{"formula": "Ca3YAu4", "sg": "Im-3m", "xc": "r²SCAN+SOC", "density of states within about 0.4 eV of the Fermi level [states/eV per atom]": 0.548}
{"formula": "SnGa4Zn3Ca2", "sg": "P-4m2, no. 115", "xc": "r²SCAN+SOC", "density of states within about 0.4 eV of the Fermi level [states/eV per atom]": 0.231}
{"formula": "Fe4TiZr3H4", "sg": "Fmm2, no. 42", "xc": "SOGGA11", "density of states within about 0.4 eV of the Fermi level [states/eV per atom]": 0.651, "spin polarisation near the Fermi level [%]": 12.29, "largest spin moment on one atom [μB]": 1.115, "energy of mixing from TiFeH and ZrFeH in the Pmma structure [meV/atom]": 15.52}
{"formula": "PdMo2V3", "sg": "P4/mmm, no. 123", "case": "neutral molybdenum-on-vanadium antisite defect (next to 4 Mo, 4 Pd and 6 V), calculated in a cell of 24 atoms", "xc": "WC", "density of states within about 0.4 eV of the Fermi level [states/eV per atom]": 0.981}
{"formula": "Nb2Ti", "sg": "I4/mmm, no. 139", "case": "neutral vacant titanium site, calculated in a cell of 27 atoms", "xc": "r²SCAN+SOC", "density of states within about 0.4 eV of the Fermi level [states/eV per atom]": 1.405}
{"formula": "AgPd3Ca2As4", "sg": "P-4m2, no. 115", "xc": "PBEsol", "density of states within about 0.4 eV of the Fermi level [states/eV per atom]": 0.354}
{"formula": "PdLaP", "sg": "P6_3/mmc, no. 194", "case": "silver on the palladium site, 1/8 substitution", "xc": "HSE06", "remark": "doubtful", "density of states within about 0.4 eV of the Fermi level [states/eV per atom]": 0.419}
{"formula": "SnNb5Ge2", "sg": "Fmmm, no. 69", "xc": "SOGGA", "density of states within about 0.4 eV of the Fermi level [states/eV per atom]": 0.466}